DFT-PBE predicts that an ultrathin sheet of Bi$_{3}$SbSe$_{6}$ has a formation energy per atom of -0.32 eV/atom.

SevenNet-0 (machine-learned potential) predicts that Sr$_{2}$ZrTiO$_{6}$ (space group Pmm2, orthorhombic) has a formation energy per atom of -3.19 eV/atom.

DFT-PBE gives SnPbSeTe (space group P4/mmm) a formation energy per atom of -0.39 eV/atom.

DFT-PBEsol gives Fe$_{2}$PtNi (space group Pmm2, orthorhombic) a formation energy per atom of -0.09 eV/atom.

DFT-PBE predicts that MgCu$_{4}$O$_{5}$ (space group R-3m, rhombohedral) has a formation energy per atom of -0.86 eV/atom.

DFT (LDA) gives HfV$_{2}$Nb$_{2}$N$_{5}$ (space group R3m, rhombohedral) (remark: doubtful: it includes the strain energy of another functional's geometry) a formation energy per atom of -1.51 eV/atom.

DFT (LDA) predicts that PbCd$_{3}$Te$_{4}$ (space group R3m, rhombohedral) has a formation energy per atom of -0.28 eV/atom.

DFT-PBE predicts that PbTi$_{2}$HfO$_{6}$ (space group P4/mmm, tetragonal) has a formation energy per atom of -2.36 eV/atom.

SevenNet-0 (machine-learned potential) gives Hf$_{2}$Ti$_{2}$MoN$_{5}$ (space group R3m, rhombohedral) a formation energy per atom of -1.45 eV/atom.

DFT-PBEsol gives Pt$_{3}$Ni$_{3}$Ge$_{2}$Si (space group Pm, monoclinic) a formation energy per atom of -0.46 eV/atom.

MACE-MPA-0 (machine-learned potential) gives CuScO$_{2}$ (copper scandium oxide) (space group P4/mmm, tetragonal) (remark: doubtful: it includes the strain energy of another functional's geometry) a formation energy per atom of -1.97 eV/atom.

DFT-PBE predicts that Rb$_{2}$PtF$_{6}$ (rubidium hexafluoroplatinate(IV)) (space group P-3m1, trigonal) has a formation energy per atom of -2.16 eV/atom.

DFT-PBE gives Ni$_{6}$InAs (space group P4/mmm, tetragonal) a formation energy per atom of -0.14 eV/atom.

DFT-PBEsol gives Sr$_{2}$Ga$_{3}$Al$_{5}$ (space group P2, monoclinic) a formation energy per atom of -0.31 eV/atom.

DFT-PBEsol gives MoNbTaSi₆ (space group P222₁) (P2221 ordering, 100% unlike pairs) a formation energy per atom of -0.59 eV/atom.

SevenNet-l3i5 (machine-learned potential) predicts that AuKCl₂ (space group #38) has a formation energy per atom of -0.89 eV/atom.